Computed values

Compound; Case; Method; Remark; Result
amorphous Si3N4 with 4.3 NH2 and 4.3 NH per nm²; "reaction Mo(CO)6 → MoC6O6(NH2)* (in which the surface's Si-N bond parts, with what it took from the surface in brackets) at a full inhibitor layer of butyltrihydroxysilane (bound by Si(nBu)(OH)3 + NH2* → SiC4H11O3* + NH3; 3.4 per nm²), 1.16 nm² cell, gas at 10 Pa"; transition-state theory on HSE06-D3(BJ)//r²SCAN+rVV10; "not checked against measurements; from a constrained structure, not a true saddle; its edge-sharing tetrahedra may be unusually reactive; one patch of a glass that a learned potential made; the slab has a lower form; with estimated vibrations"; log10 of the rate constant from the adsorbed state in s⁻¹ at 250 °C -30.9
bare W(110) slab; "reaction MoCl5 → MoCl4* + Cl* at a full inhibitor layer of acetic acid (bound by AcOH → C2H3O2* + ½ H2; 7.4 per nm²), 1.48 nm² cell, gas at 10 Pa"; transition-state theory on rev-vdW-DF2//r²SCAN+rVV10; "not checked against measurements; each molecule is taken to wait as the bound ion; from a constrained structure, not a true saddle; the adsorbed precursor is ionized, so this holds only at about one per cell; the inhibitors move aside, over an unknown barrier; with estimated vibrations"; log10 of the rate constant from the adsorbed state in s⁻¹ at 400 °C -20.3
methylated amorphous SiO2 (a model of SiOCH), with 2.8 Si-CH3 and 1.4 OH per nm², carrying the product of O-H* + Ru(C6H6)(chd) → O-Ru(C6H6)(chd·H)*; reaction Ru(C6H6)(chd·H)* + H2 → RuH(C6H6)(chd·H)* + H* (with that H on an atom that held the fragment), 1.45 nm² cell, gas at 10 Pa; transition-state theory on rev-vdW-DF2//r²SCAN+rVV10; "not checked against measurements; a lower path may exist; one patch of a glass that a learned potential made; the slab may have a lower form; with estimated vibrations"; log10 of the rate constant from the adsorbed state in s⁻¹ at 250 °C -1.4
amorphous Al2O3 with 7.2 OH per nm²; "reaction Mo(CO)6 → Mo(CO)5* + CO at a full inhibitor layer of butyltrihydroxysilane (bound by Si(nBu)(OH)3 + OH* → SiC4H11O3* + H2O; 3.6 per nm²), less one molecule per cell,, 1.11 nm² cell, gas at 10 Pa"; transition-state theory on rev-vdW-DF2//r²SCAN+rVV10; "not checked against measurements; one patch of a glass that a learned potential made; the slab has a lower form; with estimated vibrations"; log10 of the rate constant from the adsorbed state in s⁻¹ at 250 °C -11.0
a-HfO₂ with a surface OH coverage of 6.7 per nm²; "reaction Hf(NMe2)4 → HfC8H24N4(H)* (in which the surface's O-H bond parts, with what it took from the surface in brackets; Hf(NMe2)4 = tetrakis(dimethylamido)hafnium) at a full inhibitor layer of chlorotrimethylsilane (bound by SiMe3Cl + H* → SiC3H9* + HCl; 2.5 per nm²), less one molecule per cell,, 1.19 nm² cell, gas at 10 Pa"; transition-state theory on rev-vdW-DF2//r²SCAN+rVV10; "not checked against measurements; one patch of a glass that a learned potential made; with estimated vibrations"; log10 of the rate constant from the adsorbed state in s⁻¹ at 250 °C 7.4